Calculated properties

## tetragonal TaRu3Al2 [No. 123], ruthenium-99 Mössbauer spectra
r2SCAN meta-GGA results
site-averaged isomer shift δIS (rel. to Ru metal): -0.29 mm/s

## monoclinic La3RuSn [No. 6], ruthenium-99 Mössbauer spectra
r2SCAN meta-GGA results
site-averaged isomer shift δIS (rel. to Ru metal): -0.04 mm/s

## tetragonal Zr5NiRu4 [No. 123], ruthenium-99 Mössbauer spectra
r2SCAN meta-GGA results
site-averaged isomer shift δIS (rel. to Ru metal): -0.03 mm/s